DFT results

calcite-type FeBO3 (+2% uniaxial strain along [0001], other dimensions held) was studied in r2SCAN, where its computed minimum direct energy gap equals 1.637 eV.

kesterite Cu2ZnGeTe4 (+0.5% uniaxial strain along [001]) was studied in vdW-DF, where its V/N equals 30.9 Å³ per atom.

Within r2SCAN+SOC, B19 TiPd (Pmma) (-0.5% uniaxial strain along [001]) is found to have an electronic density of states near the Fermi level (within about 0.2 eV) of 1.062 states/eV per atom and an average Fermi velocity of 3.177 10⁵ m/s.

Mg2CdI6 (C2/m) (at 4 GPa) was studied in LDA, where its V/N equals 29.1 Å³ per atom.